Computed values

* TiC on nitride planes Al·Al·Al·Al·Al·Al·Al·Al·Al·Al·Al·Al·Al·Al on GaN at −2.2% strain, In in channel plane 2: PBE (remark: planes in order from the GaN) sheet density 18.7 10¹²/cm², mean barrier height 2.38 eV, least buckling of a nitride plane 0.61 Å, depth of the electron gas 3.80 Å, subband splitting 1.02 eV
* NbN on eight Al–N bilayers on GaN at a strain of −1.9%, with In incorporated in channel plane 3: GGA-PBEsol (remark: planes in order from the GaN) sheet density 21.6 10¹²/cm², mean barrier height 1.74 eV, least buckling of a nitride plane 0.59 Å, depth of the electron gas 5.71 Å, subband splitting 1.14 eV
* TiN on a seven-monolayer aluminum nitride film on GaN strained by +0%, with indium in channel plane 6: LDA (remark: planes in order from the GaN) sheet density 9.08 10¹²/cm², mean barrier height 2.06 eV, least buckling of a nitride plane 0.55 Å, depth of the electron gas 11.9 Å, subband splitting 0.759 eV
* HfN on nitride planes Al·Al·Al·Al·Al·In·Al on GaN at +0% strain, In in channel plane 5: LDA (remark: planes in order from the GaN) sheet density 9.87 10¹²/cm², least buckling of a nitride plane 0.55 Å, depth of the electron gas 9.71 Å, subband splitting 0.850 eV
* TaC on nitride planes Al·Al·Al·Al·Al·Al·Al·Al·Al·Al·Al·Al·Al on GaN at +0% strain, In in channel plane 5: LDA (remark: planes in order from the GaN) sheet density 26.7 10¹²/cm², mean barrier height 2.11 eV, least buckling of a nitride plane 0.54 Å, depth of the electron gas 9.36 Å, subband splitting 0.837 eV